Simulation summary

formula, space group, functional, remark, net magnetic moment [μB/atom]
NaSr3IrO6, R-3c, DFT-r2SCAN, the magnetic order is undecided, 0.18
LuCo2B2, "I4/mmm, #139", DFT-r2SCAN, -, 0.00
Ra2FeGeO6, "P21, #4", DFT-r2SCAN, -, 0.00
Cs2ZnMnF6, "P4/mmm, #123", DFT-r2SCAN, -, 0.00
NpRh2Al, "I4/mmm, #139", DFT-r2SCAN, -, 0.00
CaMgCdP2, P3m1, DFT-HSE06, -, 0.00
TaPO2N2, "P4322, #95", r²SCAN+rVV10, -, 0.00
fluorite europous fluoride, -, DFT-r2SCAN, the magnetic order is undecided, 2.33